tetragonal La3Si6N11 (space group P4bm) by DFT-r2SCAN (remark: signs depend on the cell's orientation) => piezoelectric charge coefficient d15 -5.9 pC/N, piezoelectric charge coefficient d31 0.4 pC/N, piezoelectric charge coefficient d33 -6.4 pC/N
monoclinic CoTiV4O12 (space group C2) by r2SCAN+U and HSE06 (remark: signs depend on the cell's orientation) => piezoelectric charge coefficient d34 4.4 pC/N, piezoelectric charge coefficient d36 3.9 pC/N
monoclinic Ba3Sc2Ge4O14 (space group C2) by DFT-r2SCAN (remark: signs depend on the cell's orientation) => piezoelectric charge coefficient d14 2.8 pC/N, piezoelectric charge coefficient d16 -6.8 pC/N, piezoelectric charge coefficient d21 -5.2 pC/N, piezoelectric charge coefficient d22 6.3 pC/N, piezoelectric charge coefficient d23 -1.9 pC/N, piezoelectric charge coefficient d25 2.7 pC/N
monoclinic AgMg2InSe4 (space group Cm) by r2SCAN+rVV10 and r2SCAN (remark: signs depend on the cell's orientation) => piezoelectric charge coefficient d11 4.2 pC/N, piezoelectric charge coefficient d12 -3.8 pC/N, piezoelectric charge coefficient d13 0.8 pC/N, piezoelectric charge coefficient d15 18.0 pC/N, piezoelectric charge coefficient d24 -4.9 pC/N, piezoelectric charge coefficient d26 -8.3 pC/N
monoclinic CuGaSeS (space group Cc) by DFT-r2SCAN (remark: signs depend on the cell's orientation) => piezoelectric charge coefficient d31 -0.1 pC/N, piezoelectric charge coefficient d32 0.1 pC/N, piezoelectric charge coefficient d33 0.0 pC/N, piezoelectric charge coefficient d35 0.1 pC/N
orthorhombic Ba2MgP2 (space group Cmc2_1) by r2SCAN+rVV10 and r2SCAN (remark: signs depend on the cell's orientation) => piezoelectric charge coefficient d15 -1.3 pC/N, piezoelectric charge coefficient d24 -15.9 pC/N, piezoelectric charge coefficient d31 -0.3 pC/N, piezoelectric charge coefficient d32 -10.5 pC/N, piezoelectric charge coefficient d33 11.0 pC/N
orthorhombic Bi3AlS6 (space group Cmc2_1) by r2SCAN+rVV10 and r2SCAN (remark: signs depend on the cell's orientation) => piezoelectric charge coefficient d15 -76.5 pC/N, piezoelectric charge coefficient d24 -45.4 pC/N, piezoelectric charge coefficient d31 -21.3 pC/N, piezoelectric charge coefficient d32 -20.9 pC/N, piezoelectric charge coefficient d33 26.0 pC/N
rhombohedral NbSeI (space group R3m) by r2SCAN+rVV10 and HSE06 (remark: signs depend on the cell's orientation) => piezoelectric charge coefficient d15 -1.8 pC/N, piezoelectric charge coefficient d22 -0.1 pC/N, piezoelectric charge coefficient d31 0.2 pC/N, piezoelectric charge coefficient d33 -1.1 pC/N
Ge3Si13 (space group P1) by DFT-r2SCAN (remark: signs depend on the cell's orientation) => piezoelectric charge coefficient d31 0.0 pC/N, piezoelectric charge coefficient d32 0.0 pC/N, piezoelectric charge coefficient d33 0.0 pC/N, piezoelectric charge coefficient d34 0.0 pC/N, piezoelectric charge coefficient d35 0.0 pC/N, piezoelectric charge coefficient d36 0.0 pC/N
HgCd2Te3 (space group Cc) by r2SCAN+rVV10 and r2SCAN (remark: signs depend on the cell's orientation) => piezoelectric charge coefficient d31 1.3 pC/N, piezoelectric charge coefficient d32 1.4 pC/N, piezoelectric charge coefficient d33 -2.7 pC/N, piezoelectric charge coefficient d35 0.1 pC/N
orthorhombic PbB5O7F3 (space group Cmc2_1) by DFT-r2SCAN (remark: signs depend on the cell's orientation) => piezoelectric charge coefficient d15 -1.0 pC/N, piezoelectric charge coefficient d24 -0.9 pC/N, piezoelectric charge coefficient d31 -1.8 pC/N, piezoelectric charge coefficient d32 1.0 pC/N, piezoelectric charge coefficient d33 9.2 pC/N
tetragonal ordered AlSb0.5As0.5 (space group P-4m2) by r2SCAN+rVV10 and r2SCAN (remark: signs depend on the cell's orientation) => piezoelectric charge coefficient d15 -1.8 pC/N, piezoelectric charge coefficient d31 -0.9 pC/N
hexagonal Sr7H12Br2 (space group P-6) by DFT-r2SCAN (remark: signs depend on the cell's orientation) => piezoelectric charge coefficient d11 1.9 pC/N, piezoelectric charge coefficient d22 1.4 pC/N
trigonal SrPdWO6 (space group P312) by DFT-r2SCAN (remark: signs depend on the cell's orientation) => piezoelectric charge coefficient d14 -6.5 pC/N, piezoelectric charge coefficient d22 -3.1 pC/N
Fe2SeS3 (space group Pm) by DFT-r2SCAN (remark: signs depend on the cell's orientation) => piezoelectric charge coefficient d31 0.1 pC/N, piezoelectric charge coefficient d32 0.0 pC/N, piezoelectric charge coefficient d33 -0.5 pC/N, piezoelectric charge coefficient d35 0.4 pC/N
InSe3 (space group P1) by r2SCAN+rVV10 and r2SCAN (remark: signs depend on the cell's orientation) => piezoelectric charge coefficient d31 0.6 pC/N, piezoelectric charge coefficient d32 -2.5 pC/N, piezoelectric charge coefficient d33 -2.9 pC/N, piezoelectric charge coefficient d34 -2.7 pC/N, piezoelectric charge coefficient d35 -11.6 pC/N, piezoelectric charge coefficient d36 -2.6 pC/N